DFT results

formula	system	functional	formation energy of the ionised lanthanum dopant for a Fermi level at the conduction band edge [eV]
antiperovskite Sr₃SnO	La substituting for Sr (La_Sr)	derived from HSE06, and from a hydrogen-like model (on r²SCAN+rVV10's band mass), and from the study of a defect (r²SCAN+rVV10, against HSE06's band edges)	0.13